DFT results

* zincblende InP (#216), F-for-P substitution, charge +2, F relaxed off the site: r2SCAN displacement of F from the lattice site 0.70 Å